DFT results

At the DFT-PBEsol level, the (100) surface of Cd2Zn3S4Se (space group I-4m2) (3.9 Å film) shows an ionization potential of 5.82 eV. At the r²SCAN+D4 level, the (11-20) facet of ordered In0.75Ga0.25As (space group P3m1, #156) (10.5 Å slab) shows an ionization potential of 5.23 eV. According to vdW-DF3-opt2, the (010) facet of SrInClBr2 (space group P21/m, #11) (14.1 Å slab) has an ionization potential of 5.83 eV. According to DFT-r2SCAN, the (010) surface of Sc2MnNiO6 (space group P21/c) (8.0 Å film) (remark: not the ground state) has an ionization potential of 5.78 eV. At the DFT-HSE06 level, the (001) surface of Ag2SbF8 (space group C2/m) (8.8 Å film) shows an ionization potential of 8.23 eV. At the GAM level, the (001) facet of Y2OS2 (space group P21/c, #14) (13.4 Å slab) shows an ionization potential of 6.05 eV. According to MGGAC, the (110) facet of PdCrO4 (space group I41md, #109) (6.7 Å slab) has an ionization potential of 6.91 eV. According to HSEsol, a (11-20)-oriented slab of ordered Cs0.8K0.2H (slab thickness of about 9 Å, surface indexed in the ordered cell) has an ionization potential of 3.56 eV.